We ran DFT (r2SCAN) on SrPd9Hg2 in No. 139 and found that its shear modulus μ is 28 GPa and its tensile modulus is 78 GPa.

When ZnAlON in No. 76 is calculated with DFT (r2SCAN), the shear modulus μ is 65 GPa and the tensile modulus is 170 GPa.

When Sr3Sn2Se5 in No. 2 is calculated with r2SCAN+rVV10, the shear modulus μ is 24 GPa and the tensile modulus is 61 GPa.

When NiPd4Al in No. 65 is calculated with DFT (r2SCAN), the shear modulus μ is 60 GPa and the tensile modulus is 163 GPa.

We ran r2SCAN+U on K4Ti3Cl10 in No. 14 and found that its shear modulus μ is 8 GPa and its tensile modulus is 21 GPa.

We ran DFT (r2SCAN) on MgPt3Al4 in No. 166 and found that its shear modulus μ is 48 GPa and its tensile modulus is 129 GPa.

We ran DFT (r2SCAN) on Al4GeSe3 in P-3m1 and found that its shear modulus μ is 13 GPa and its tensile modulus is 32 GPa.

When SrFeO4 in I41/amd is calculated with DFT (r2SCAN), the shear modulus μ is 18 GPa and the tensile modulus is 49 GPa.